DFT results

formula  case  functional  remark  result
W(CO)6 on the Si(100)-(2×1):Cl surface, one Cl on every dimer atom  coverage 0.85 × 10¹⁴ cm⁻², molecular state  HSE06-D3//r2SCAN+rVV10  not checked against measurements  electronic adsorption energy ΔE_ads, exothermic negative -0.37 eV
acetic acid adsorbed on dried amorphous SiO2, with strained, exposed Si and 1.4 free OH per nm²  coverage 0.69 × 10¹⁴ cm⁻², molecular state  rev-vdW-DF2//r2SCAN+rVV10  the same calculation in r2SCAN+rVV10 missed its lab check; one small patch, and a learned potential made the glass; the surface is metastable, as it has a lower form; at best metastable, as a reacted form is lower in r2SCAN+rVV10  electronic adsorption energy ΔE_ads, exothermic negative -1.38 eV
SiF4 adsorbed on β-Si3N4(0001) with 6.0 OH and 6.0 NH per nm²  coverage 0.67 per nm², intact  HSE06-D3//r2SCAN+rVV10  not checked against measurements; the surface is metastable, as it has a lower form  electronic adsorption energy ΔE_ads, exothermic negative -0.34 eV
EtOH adsorbed on fluorinated monoclinic HfO2(001), with 7.6 bridging F per nm²  coverage 0.95 × 10¹⁴ cm⁻², molecular state  r2SCAN+rVV10  not checked against measurements; one of several forms of this termination; the surface is metastable, as it has a lower form  electronic adsorption energy ΔE_ads, exothermic negative -1.60 eV
Al(C2H5)F2 adsorbed on IrAl(110) exposing both Al and Ir atoms  -  rev-vdW-DF2  this method missed its lab check  adsorbate binding energy (negative = attractive) -2.12 eV; E_form using solid Al and CH4, HF and H2 gases as references -3.38 eV
adsorbed MoO2Cl2 on tetragonal MoSi2(112) (Si termination, 12.1 O/nm² preadsorbed)  1.24 nm² of surface per periodic cell  r2SCAN+rVV10//rev-vdW-DF2  the same calculation in rev-vdW-DF2 missed its lab check on clean surfaces; the surface itself rearranges; an adsorbed state may be short-lived; it may split as it lands; the layer has a lower arrangement that the search missed; may include a further rebuilding of the surface  adsorbate binding energy (negative = attractive) -1.60 eV
adsorbed CF2 on hydroxylated alpha-Al2O3(0001), 15.3 bridging OH/nm²  coverage 0.73 × 10¹⁴ cm⁻², molecular state  rev-vdW-DF2//r2SCAN+rVV10  not checked against measurements  electronic adsorption energy ΔE_ads, exothermic negative -0.59 eV
Hf(OMe)4 adsorbed on amorphous Si2N2O with 1.7 NH2, 3.4 OH and 3.4 NH per nm²  coverage 0.85 × 10¹⁴ cm⁻², molecular state  RPBE-D3//r2SCAN+rVV10  not checked against measurements; one small patch, and a learned potential made the glass; counts from the monomer, though the vapour can be largely dimers; the surface is metastable, as it has a lower form  electronic adsorption energy ΔE_ads, exothermic negative -1.33 eV